A neutral vanadium-on-lithium antisite defect in V2MnBaLi2O8 (P-3) (cell size N_atoms = 42) was studied in vdW-DF2, where its calculated E_gap (HOMO-LUMO) equals 0.343 eV. The (1 0 1) face of AlPd2Pt (I4/mcm) (thickness t = 6.7 Å) was studied in hybrid DFT (HSE06), where its calculated band gap equals 0.0 eV. Within DFT (r2SCAN), neutral V_F in TiZnF6 (Fm-3m) (cell size N_atoms = 32) is found to have a cell spin magnetic moment of 1 μ_B and a maximum spin magnetic moment on a single atom of 0.457 μ_B. Within DFT (r2SCAN), a (10-10) film of Fe2Ge (approximately 11 Å thick, with Ni on the outermost Fe sites) is found to have a near-Fermi-level density of states (DOS, window half-width ≈ 0.2 eV) of 0.660 states/eV per atom, a spin polarization near the Fermi level of -52.91 % and a maximum spin magnetic moment on a single atom of 2.862 μ_B.